[ωB97M-V/C-PCM//B3LYP-D4] the aqueous cleavage of the Al-O bond of Al(OH)F(H2O)-OAl(OH)2(H2O) (a cluster model of Al2O3) by HF, 3 further explicit waters, etchant at 1 mol/L, a path on which the metal first binds the new group (remark: this method missed its lab check; includes the metal's uptake of water; the metal may hold too few waters; forms with a further bridge, which can be much lower, were left out): Gibbs free energy of the first transition state (Al-F bond formation) relative to the separated reactants at 25 °C = -15.5 kJ mol⁻¹